Within r2SCAN, Mn2RuGe (space group I-4m2) is found to have a mean atomic volume of 14 Å³/atom. Sr2Ir3O8 (space group No. 166) was studied in HSE06, where its theoretical VBM–CBM gap equals 1.2 eV. cubic strontium chloride was studied in r2SCAN+rVV10, where its magnetization M equals 0.0 Bohr magnetons per atom. K2HoMoO4(PO4) (space group Ibca) was studied in r2SCAN, where its modulus of elasticity in shear equals 26 GPa and its tensile modulus equals 68 GPa. Within r2SCAN+U, a neutral O vacancy in HoCrO3 (space group Pnma) (O-rich) is found to have an E_form of 5.9 eV. Within r2SCAN, Ca5Al2Si2N8 (space group No. 60) is found to have a heat of formation of -1.4 eV per atom. the (21-31) Zr2MnFe3 surface (space group No. 166) was studied in r2SCAN, where its E_surf equals 2.4 J/m2. the (001) ZnGaAlO4 surface (space group No. 74) was studied in r2SCAN, where its ionisation energy equals 6.6 eV. An interstitial H atom (H_i) in TiAu4 (space group No. 87) was studied in r2SCAN, where its change in total magnetic moment of the cell on adding one H atom equals 0.07 μB. Hg2NpO4 (space group No. 2) was studied in r2SCAN+rVV10, where its energy cost of exfoliation per unit area (ΔE_exf) equals 37.8 meV/Å². Within HSE06, NZP (NaZr2(PO4)3) (space group No. 167) (non-spin-polarized) is found to have a heat of formation of -2.9 eV per atom. Ag2HgGeTe2S2 (space group C2) was studied in r2SCAN+rVV10, where its theoretical density equals 6.34 g/cc, its decomposition energy (negative if stable) equals 47 meV/atom and its E_coh per atom equals 2.96 eV per atom. Within r2SCAN, Li3RhH4 (space group Cmcm) is found to have a heat of formation of -0.5 eV per atom. Within r2SCAN, NaPt2Zn4 (space group P42/mnm) is found to have a modulus of elasticity in shear of 18 GPa and a tensile modulus of 52 GPa. Within r2SCAN, a neutral Cu vacancy in Cu2GeTe2S (space group Imm2) (Cu-rich) is found to have an E_form of 0.5 eV. Pr2Ti2O5S2 (space group No. 139) was studied in the study of doping limits (r2SCAN, against HSE06's band edges), where its n-type Fermi-level pinning position below the conduction band edge equals -0.83 eV. Experimentally, NiFe2O4 (inverse spinel, Fd-3m) has a density of 5.33 g/cm³ (powder). Within r2SCAN+U, NFO (NiFe2O4) (space group No. 91) is found to have a theoretical density of 5.34 g/cc and a decomposition energy (negative if stable) of -32 meV/atom. Within r2SCAN, Zr3Fe4Si4 (space group No. 71) is found to have a mean atomic volume of 15 Å³/atom. Within r2SCAN, Sc5S2 (space group No. 15) (anion: S) is found to have a hydrolysis energy (forming H2S) of -2.81 eV per H₂O. Within r2SCAN+U, the (100) Mg2CoTa2O8 surface (space group No. 15) is found to have an energy of adsorption E_ad of H bound to an anion of 0.07 eV. Within r2SCAN, TiVN (space group No. 129) is found to have an orientationally averaged coefficient of linear thermal expansion α_L at 300 K from fully quasiharmonic r²SCAN calculations of 6.1 ppm/K, a r²SCAN fraction of the positive part of CTE(300 K) compensated by modes with γ_i < 0 of 0.00 %, a lowest principal thermal expansivity at 300 K from r²SCAN of 4.7 ppm/K and a r2SCAN linear thermal expansion coefficient (LTEC) along the direction of maximum expansion at 300 K of 8.3 ppm/K. Within r2SCAN, Hf2Co2Ga (space group No. 71) is found to have a largest site-resolved magnetic moment of 0.96 μB, a magnetization of 0.23 T, an absolute value of the spin polarization at E_F of 26 % and an E(lowest non-FM order) − E(FM) of 18 meV per magnetic atom. Within LDA, MgTiRh (space group No. 129) (compare: mixture) is found to have a volume in the local-density approximation of 15.48 Å³/atom and a LDA-calculated formation enthalpy ΔH_f at 0 K of -0.576 eV per atom. Within r2SCAN+rVV10, Rb2AgTaS4 (space group No. 70) is found to have a modulus of elasticity in shear of 10 GPa and a tensile modulus of 25 GPa.